compound	system	theory	remark	result
O2 interstitial in amorphous In-Ga oxide with a cation ratio of In:Ga = 3:1	site by a void, relaxed structure for q = 0: triplet O2, r(O–In) = 2.49 Å at one end, no O–metal bond at the other	HSE06	a learned potential made the glass; not checked against measurements, and a related check on crystals missed; one site in one model	effective correlation energy U 0.35 eV
N on O's site in amorphous In-Ga-Zn oxide (In:Ga:Zn = 1:1:2)	at an O site originally bonded to Ga at 1.88 Å, Zn at 2.02 Å, Zn at 2.07 Å, Zn at 2.08 Å	HISS	a learned potential made the glass; not checked against measurements, and a related check on crystals missed; a single hole may be bound too weakly; one site in one model; may include the glass's own relaxation; includes a lasting rearrangement of the glass	effective correlation energy U 0.16 eV
oxygen interstitial (O_i) in amorphous In-Zn oxide with In:Zn = 1:2	per-site values, averaged	HSE06 (relaxed in HSE06)	a learned potential made the glass; not checked against measurements, and a related check on crystals missed	effective correlation energy U -0.88 eV
interstitial H near the interface of amorphous HfO2 on amorphous SiO2	4.0 Å into the amorphous SiO2 from interface 2, bonded to 1 O at charge +1, bonded to 1 Si at charge -1	r²SCAN	one site in one model; includes a wider rearrangement of the stack; its depth differs with its charge; the same calculation in HSE06 missed its lab check	effective correlation energy U (charge 0) -1.71 eV
substitutional nitrogen impurity (N_O) in amorphous InGaZnO4	at an O site originally bonded to Ga at 1.93 Å, Zn at 1.95 Å, Ga at 1.97 Å	HISS	a learned potential made the glass; not checked against measurements, and a related check on crystals missed; a single hole may be bound too weakly; one site in one model; includes a lasting rearrangement of the glass	effective correlation energy U 0.78 eV
interstitial O in amorphous In-Ga-Zn oxide (In:Ga:Zn = 5:1:6)	at a site where it rests at charge 0 as a peroxide ion, with O bonded to Zn at 2.00 Å, In at 2.18 Å, and O bonded to Zn at 2.05 Å, In at 2.20 Å, In at 2.34 Å	DD-PBE0	a learned potential made the glass; not checked against measurements, and a related check on crystals missed; a single hole may be bound too weakly; one site in one model; includes a lasting rearrangement of the glass	effective correlation energy U -0.70 eV
N on O's site in amorphous In-Ga oxide (In:Ga = 1:2)	at an O site originally bonded to Ga at 1.86 Å, Ga at 1.87 Å, Ga at 2.06 Å	HSE06 (relaxed in HSE06)	a learned potential made the glass; not checked against measurements, and a related check on crystals missed; one site in one model	effective correlation energy U 0.18 eV
interstitial C near the interface of SiO2 on the polar faces of 4H-SiC	1.0 Å into the amorphous SiO2 from interface 1, the Si face, (0001), of 4H-SiC against SiO2, bonded to 1 H + 1 O + 1 Si at charge +2, bonded to 1 O + 3 Si at charge -2	HSE06	one site in one model; includes a wider rearrangement of the stack; the defect moves or rebonds away from this site; this method missed its lab check	effective correlation energy U (charge 0) 4.37 eV; effective correlation energy U (charge -1) -0.47 eV
(001) silicon with a SiO2 overlayer	Si dangling bond (backed by three Si, a centre of the Pb family) near the interface, 1.0 Å deep in Si, measured from interface 1	HISS	one site in one model; the same calculation in HSE06 failed its lab check	effective correlation energy U (charge 0) 1.35 eV
N on O's site in amorphous In-Ga oxide (In:Ga = 1:1)	at an O site originally bonded to Ga at 2.02 Å, In at 2.09 Å, In at 2.17 Å, In at 2.33 Å	DD-PBE0	a learned potential made the glass; not checked against measurements, and a related check on crystals missed; a single hole may be bound too weakly; one site in one model	effective correlation energy U -0.51 eV
nitrogen vacancy near the Al2O3/GaN(0001) interface	0.9 Å into GaN from interface 2, N-polarity (000-1) face of GaN touching Al2O3, 1 bonds to Al and 3 to Ga	HSE06	one site in one model; not converged with the cell's size; this method missed its lab check	effective correlation energy U (charge +2) -0.09 eV
H interstitial near the interface of noncrystalline SiO2 on noncrystalline InGaZnO4 (model 2)	z = 0.4 Å into a-SiO2 (z = 0 at interface 2), nearest bonded atoms 1 O at q = +1 and 1 Zn at q = -1	r²SCAN	one site in one model; the H stays a proton, with its electrons on the stack's own atoms; its depth differs with its charge; the same calculation in HSE06 missed its lab check	effective correlation energy U (charge 0) -2.24 eV
N dangling bond (backed by two Si and one Ga) near the interface of Si3N4 on the polar faces of GaN	GaN(0001)/a-Si3N4, Ga face, interface 1, distance 1.1 Å into a-Si3N4	TASK	one site in one model; the same calculation in HSE06 missed its lab check	effective correlation energy U (charge 0) 0.63 eV
oxygen interstitial (O_i) in amorphous In-Zn oxide with In:Zn = 2:1	at a site where it rests at charge 0 as a peroxide ion, with O bonded to In at 2.22 Å, In at 2.25 Å, and O bonded to In at 2.22 Å, In at 2.31 Å, Zn at 2.40 Å	HSE06 (relaxed in HSE06)	a learned potential made the glass; not checked against measurements, and a related check on crystals missed; one site in one model	effective correlation energy U -0.72 eV
amorphous Ga2O3 containing one interstitial O2 molecule	void-adjacent site whose q = 0 configuration is triplet O2 with neither O metal-bound	HSE06 (relaxed in HSE06)	a learned potential made the glass; not checked against measurements, and a related check on crystals missed; one site in one model	effective correlation energy U -0.07 eV
nitrogen substituting for oxygen in amorphous indium gallium zinc oxide (In:Ga:Zn = 5:1:3)	fourfold O site in the pristine host, with Ga at 1.88 Å and In at 2.16, 2.18 and 2.23 Å	DD-PBE0	a learned potential made the glass; not checked against measurements, and a related check on crystals missed; a single hole may be bound too weakly; one site in one model	effective correlation energy U -0.09 eV
interstitial H near the interface of Hf0.5Zr0.5O2/SiO2 on Si(001)	1.5 Å into the amorphous Hf0.5Zr0.5O2 from interface 3, the second interface of SiO2 with Hf0.5Zr0.5O2, bonded to 1 O at charge +1, bonded to 1 Hf at charge -1	HISS	one site in one model; the same calculation in HSE06 missed its lab check	effective correlation energy U (charge 0) -2.80 eV
oxygen interstitial (O_i) in a-In-Ga-Zn-O with In:Ga:Zn = 2:3:1	at a site where it rests at charge 0 as a peroxide ion, with O bonded to In at 2.12 Å, In at 2.19 Å, and O bonded to Ga at 2.00 Å, Ga at 2.03 Å	HSE06 (relaxed in HSE06)	a learned potential made the glass; not checked against measurements, and a related check on crystals missed; one site in one model	effective correlation energy U -0.57 eV
O vacancy in the vicinity of the a-InGaZnO4/a-Al2O3 interface	a-InGaZnO4 side, 0.7 Å from interface 2, local coordination 1 Al + 1 Ga + 1 In	HSE06	one site in one model; not converged with the cell's size; a lower structure may be missing; this method missed its lab check	effective correlation energy U (charge +1) -2.34 eV
O vacancy near the Al2O3/cation-terminated In0.5Ga0.5As(001) interface	0.8 Å into the amorphous Al2O3 from interface 2, the lower cation-terminated (001) face of In0.5Ga0.5As against Al2O3, at a site bonded to 1 Al + 1 Ga + 1 In	HSE06	one site in one model; includes a wider rearrangement of the stack; a lower structure may be missing; this method missed its lab check	effective correlation energy U (charge +1) -0.60 eV
nitrogen substituting for oxygen in amorphous indium gallium zinc oxide (In:Ga:Zn = 4:1:1)	host O site with Ga/Zn/In/In neighbours originally at 2.00/2.07/2.27/2.30 Å	DD-PBE0	a learned potential made the glass; not checked against measurements, and a related check on crystals missed; a single hole may be bound too weakly; one site in one model; includes a lasting rearrangement of the glass	effective correlation energy U -0.63 eV
O vacancy in the vicinity of the a-Al2O3/a-ZrO2 interface	z = 3.1 Å into a-ZrO2 (z = 0 at interface 2), bonding neighbors: 2 Zr	HISS	one site in one model; not converged with the cell's size; a lower structure may be missing; the same calculation in HSE06 missed its lab check	effective correlation energy U (charge +1) 0.58 eV
oxygen interstitial (O_i) in a-In-Ga-Zn-O with In:Ga:Zn = 1:4:1	site that forms a peroxide in charge state 0, with one O bonded to Ga at 1.96 Å and In at 2.28 Å and the other to Ga at 1.97 and 2.11 Å	HSE06	a learned potential made the glass; not checked against measurements, and a related check on crystals missed; a single hole may be bound too weakly; one site in one model	effective correlation energy U -1.32 eV
O-O dimer formed by self-trapped holes (peroxide, defect charge +2) in an amorphous oxide with cation ratio In:Ga:Zn = 2:1:2	sites at the valence band top, averaged	HSE06 (relaxed in HSE06)	a learned potential made the glass; not checked against measurements, and a related check on crystals missed	effective correlation energy U -0.57 eV